{"formula": "kyawthuite (BiSbO4)", "sg": "C2/c", "xc": "PBEsol+D3(BJ)", "computed E_gap [eV]": 2.50}
{"formula": "Pb2SeTe", "sg": "R-3m", "case": "+0.5% biaxial strain in the (0001) plane", "xc": "DFT (r2SCAN)", "E(ε) − E(0) [meV/atom]": 0.323, "average in-plane stress (σ_xx + σ_yy)/2 (tensile > 0) [GPa]": 0.338}